Computed values

Calculations on Nb₄BC₇ (P6̄m2) with PBEsol (remark: doubtful: the cell and its end members may not have kept one structure) yield a mixing energy relative to NbB₂ and NbC₂ in the P63/mmc structure of -64.48 meV per atom.